Calculated properties

Formula; Symmetry; System; Functional; Remark; Transition level above the bulk valence band (+1/-1, in the bulk) [eV]; Transition level above the bulk valence band (-1/-2, in the bulk) [eV]; Transition level above the bulk valence band (-2/-3, in the bulk) [eV]
GaAs; F-43m; gallium vacancy in the core of the 90° Ga-core Shockley partial, Burgers vector 1/6⟨112⟩, line along ⟨110⟩, glide plane (111), core structure: glide set, with the double-period reconstruction, one defect per 16.0 Å of line; r2SCAN meta-GGA; not checked against measurements; 0.19; 0.30; 0.53